crystal; space group; system; functional; remark; result
AgK2S4Sb; Pnn2, No. 34; hydrogen interstitial, at the chemical potential limit most favorable to the defect; r2SCAN+rVV10 with HSE06 band edges; further charges may be stable; "defect formation energy of the +1 charge state for E_F at the valence band edge 0.54 eV; defect formation energy of the -1 charge state for E_F at the valence band edge 2.34 eV"
BaAgAs; P63/mmc; Ag vacancy, in the growth that favours it most; r2SCAN+rVV10 with HSE06 band edges; -; "defect formation energy of the 0 charge state for E_F at the valence band edge 0.12 eV; defect formation energy of the -1 charge state for E_F at the valence band edge 0.13 eV"
Ca2Sn; Pnma; interstitial Li, in the growth that favours it most; r2SCAN with HSE06 band edges; -; "defect formation energy of the +1 charge state for E_F at the valence band edge 0.51 eV; defect formation energy of the 0 charge state for E_F at the valence band edge 0.90 eV"
Mg2O8Ti3; P6_3mc, No. 186; oxygen interstitial, at the chemical potential limit most favorable to the defect; r2SCAN with HSE06 band edges; -; defect formation energy of the -2 charge state for E_F at the valence band edge 8.02 eV